NaPtPb2 in Cmcm; r2SCAN meta-GGA; states at Fermi level with spin-orbit coupling: 0.36 per eV per atom